Calculated properties

When a neutral oxygen vacancy (V$_{\mathrm{O}}$) (site 2 of 4) in ZnSnO$_{3}$ (Pnc2) (40-atom simulation cell) is calculated with r²SCAN, the mean radial displacement of the defect's first coordination shell (positive outward) is 0.005 Å and the displacement d$_{max}$ of the most displaced host atom is 0.219 Å.
We ran GGA-PBEsol on GdScO3 (Pnma) and found that its formation energy per atom is -3.6 eV per atom.